Simulation summary

crystal & symmetry & system & experiment & theory & calculated energy band gap [eV] \\
\hline
CuAuInAlTe₄ & I-4, No. 82 & +0.8% (110) biaxial strain & - & optPBE-vdW & 0.00 \\
Co₃SiGe₂ & P-3m1, No. 164 & - & - & PBEsol+SOC & 0.00 \\
BeTl₂GeTe₄ & Fmm2, No. 42 & - & - & DFT-HSE06 & 0.23 \\
C₂₄H₁₂Cl₆ & P-1, No. 2 & - & - & DD-RSH-CAM & 3.12 \\
TaRhAu & I4mm & -3.6% biaxial strain in the (001) plane & - & MVS & 0.00 \\
In₃Se₄ & R-3m, No. 166 & -1.2% strain applied along the [1-100] axis & In3Se4 (phase not stated): optical gap = 0.55 eV (approximate, self-doped n-type) & HSE12s & 0.00 \\
C6H6N2O2Te & P-1 & +2% biaxial strain in the (001) plane, other dimensions held & - & HSE06+D3(BJ) & 3.04 \\
PF₃ & Ama2, No. 40 & - & - & GW (G0W0@r2SCAN) & 10.28 \\
ordered WSi₁.₅Ge₀.₅ & Amm2, No. 38 & -2.4% strain applied along the [100] axis & - & BLYP & 0.00 \\
CoPtPd₂ & I-4m2, No. 119 & fixed CoPtNi₂ cell & - & PBEsol+DMFT & 0.00 \\
Ga₂AlP₃ & C222, No. 21 & - & - & M11 & 6.17 \\
IrB & Cmcm & - & - & M11-L & 0.00 \\
CdPb4S5 & I4/mmm & - & - & M06 & 1.78 \\
CdHgGe2P3As & P1 & - & - & DFT-HSE06 & 0.96 \\
BaSrPt₂Pb₆ & Amm2, No. 38 & fixed BaSrPt₂Sn₆ cell & - & DFT-HSE06 & 0.00 \\
PtMn₈ & I4/mmm, No. 139 & - & - & DFT-HSE06 & 0.00 \\